DFT results

SevenNet-l3i5 (machine-learned potential) gives Sr2TiSnO6 in I4/m an E_form of -2.68 eV/atom.

RPBE gives monoclinic SiGe2N4 in P2_1/m, #11 (remark: doubtful: it includes the strain energy of another functional's geometry) an E_form of -0.16 eV/atom.

GGA-PBE gives trigonal RhCo2 intermetallic in P-3m1, #164 an E_form of 0.07 eV/atom.

r²SCAN predicts that monoclinic Fe6Co4NiPt intermetallic in C2/m, #12 (remark: doubtful: it includes the strain energy of another functional's geometry) has an E_form of -0.10 eV/atom.

RPBE predicts that Cs6TeSF2 in Fm-3m has an E_form of -1.83 eV/atom.

GGA-PBE gives orthorhombic tantalum selenide Ta2Se5 in Pmmn, #59 (remark: doubtful: it includes the strain energy of another functional's geometry) an E_form of -0.45 eV/atom.

GGA-PBE gives trigonal cesium thallium indium iodide Cs4Tl3InI8 in P-3m1, #164 an E_form of -1.17 eV/atom.

GGA-PBEsol gives Y4AlGaN6 in R3 an E_form of -1.33 eV/atom.

r²SCAN predicts that orthorhombic CoCuAl2 intermetallic in Cmmm, #65 (remark: doubtful: it includes the strain energy of another functional's geometry) has an E_form of -0.20 eV/atom.

PET-MAD-S 1.6 (machine-learned potential) predicts that rhombohedral HfTaV4 intermetallic in R-3m, #166 has an E_form of -0.03 eV/atom.

PBE+D3(BJ) predicts that a 2D sheet of monoclinic InSb3Te6 in Cm, #8 (1 ML) has an E_form of -0.07 eV/atom.

LAK predicts that greenockite (CdS) (remark: doubtful: it includes the strain energy of another functional's geometry) has an E_form of -0.94 eV/atom. In experiments on it, the formation enthalpy is -161.9 kJ/mol, or -0.839 eV/atom (hexagonal).

GGA-PBE gives orthorhombic Zn2SnGeO6 in Ima2, #46 an E_form of -1.44 eV/atom.

r²SCAN predicts that monoclinic TiNb2Co4Al5 intermetallic in Pm, #6 has an E_form of -0.24 eV/atom.

GGA-PBEsol predicts that osbornite (TiN) has an E_form of -1.93 eV/atom. In experiments on it, the formation enthalpy is -336.6 kJ/mol (NaCl type).

PET-OMat-S+D3(BJ) (machine-learned potential) predicts that a 2D sheet of monoclinic Bi2Sb2SeTe5 in Pm, #6 (1 ML) has an E_form of -0.12 eV/atom.

GGA-PBE gives a sheet of Nb4FeSe8 in C2/m (1 layer) (remark: doubtful: it includes the strain energy of another functional's geometry) an E_form of -0.76 eV/atom.

GGA-PBE gives orthorhombic tungsten tantalum oxide WTa3O8 in Cmmm, #65 an E_form of -2.39 eV/atom.

SevenNet-l3i5 (machine-learned potential) predicts that orthorhombic strontium cadmium oxide Sr5CdO6 in Pmmm, #47 has an E_form of -2.44 eV/atom.

revPBE+D3(BJ) gives tetragonal calcium cadmium silicide CaCd3Si in P4/nmm, #129 (remark: doubtful: it includes the strain energy of another functional's geometry) an E_form of -0.10 eV/atom.

MACE-MPA-0 (machine-learned potential) predicts that tetragonal Sc5N4P in I4/m, #87 has an E_form of -1.69 eV/atom.

GGA-PBEsol gives rhombohedral Zn2SSe in R3m, #160 an E_form of -0.74 eV/atom.

SevenNet-l3i5 (machine-learned potential) gives rhombohedral silver aluminum gallium oxide Ag4Al3GaO8 in R-3m, #166 an E_form of -1.78 eV/atom.

revPBE gives cubic In4SbAs3 in P-43m, #215 an E_form of -0.22 eV/atom.

optB86b-vdW gives Ga2TeSe in Cm (remark: doubtful: it includes the strain energy of another functional's geometry) an E_form of -0.43 eV/atom.

PBE+D3(BJ) predicts that MnFeSeTe in Pmm2 has an E_form of -0.19 eV/atom.

PET-OMat-S (machine-learned potential) predicts that wurtzite CuCl has an E_form of -0.52 eV/atom. Experimentally, CuCl (F-43m) has a formation enthalpy of -135 kJ/mol, or -0.7 eV/atom (298 K).

r2SCAN+D3(BJ) gives InGa5Te6 in Cm an E_form of -0.41 eV/atom.

SevenNet-l3i5 (machine-learned potential) predicts that monoclinic TiW6 intermetallic in C2/m, #12 has an E_form of -0.03 eV/atom.

PBEsol+D3 gives orthorhombic magnesium zinc oxide Mg2Zn3O5 in Imm2, #44 (remark: doubtful: it includes the strain energy of another functional's geometry) an E_form of -1.99 eV/atom.

SevenNet-0 (machine-learned potential) gives rhombohedral scandium gallium indium oxide ScGaIn2O6 in R3, #146 an E_form of -2.06 eV/atom.

PBE+D3(BJ) predicts that a 2D sheet of rhombohedral BiI3 in R-3, #148 (1 ML) has an E_form of -0.72 eV/atom.